Simulation summary

crystal, space group, system, theory, remark, result, measured
AuSb (11-20) surface, R-3m, 4.1 Å film, DFT-r2SCAN, -, work function φ 4.65 eV, -
cubic tungsten trioxide, -, "Pt_W center, 11.1% Pt", DD-PBE0, "doubtful: the moment doesn't fit the electron count, so bands are partly filled on this k-mesh", computed largest energy gap near the Fermi level 2.198 eV; computed occupied-unoccupied gap 0.000 eV; M_tot per cell 0.999 Bohr magnetons; largest single-site spin moment (m_max) 0.082 Bohr magnetons, WO3 (P21/c): band gap = 2.7 eV (n-type)
V5NbC4, P4/m, -, LAK, -, formation energy -0.28 eV per atom, -
Al3Ag3Cu, R3, -, DFT-PBEsol, -, computed band gap 0.00 eV, -
δ-AuSn, P63/mmc, "Cr substituting for Au, 1 in 16", DFT-PBEsol, -, spin polarization around the Fermi energy -3.77 %; largest single-site spin moment (m_max) 3.232 Bohr magnetons, -
Ni3PtCo (110) surface, I4mm, 5.5 Å film, DFT-HSE06, -, electronic density of states near the Fermi level (within about 0.2 eV) 0.282 states/eV per atom; spin polarization around the Fermi energy -13.93 %; largest single-site spin moment (m_max) 2.340 Bohr magnetons, -
Al4V5 (110) surface, I4/mmm, 18.4 Å film, HISS, -, computed band gap 0.00 eV, -
Ti2PdNi2, P4/mbm, "(100) surface, 6.7 Å film", TM, -, work function φ 4.02 eV, -
AlGa7P3As5, Cm, "Bi_As center (site 4 of 5), 1 in 10", optB88-vdW, doubtful: it includes the strain energy of another functional's geometry, ΔE_sub 1.33 eV, -
Pd2PtHf, Cmcm, "V_Pd^{×} center, 32-atom cell", DFT-r2SCAN, -, electronic density of states near the Fermi level (within about 0.4 eV) 0.291 states/eV per atom, -
Cd5MgS2Te4, P1, "V_Te^{×} center (site 2 of 4), 24-atom cell, from the pure elements", DFT-PBEsol, -, defect formation energy 2.02 eV, -
CaMg6Y2, P6/mmm, "(10-10) surface, 15.6 Å film", DFT-r2SCAN, -, work function φ 3.78 eV, -
CdPbBr2I2, C2/m, "two-dimensional (2D) nanosheet, 1 layer", N12, -, electron affinity (EA) 3.56 eV, -
Pd4Ti (110) surface, I4/m, 8.7 Å film, r²SCAN-L, -, work function φ 4.36 eV, -
tin disulfide (SnS2), I-42d, -, DFT-HSE06, -, length of lattice vector a 6.029 angstrom; unit cell dimension c 9.810 angstrom; ρ_calc 3.405 g/cm³; mean nearest-neighbor separation 2.401 angstrom; min. internuclear distance 2.401 angstrom, "SnS2 (hexagonal, P-3m1): density = 4.5 g/cm³"
Zr6PtPd, Pm-3, -, MS0, -, electronic density of states near the Fermi level (within about 0.4 eV) 1.079 states/eV per atom, -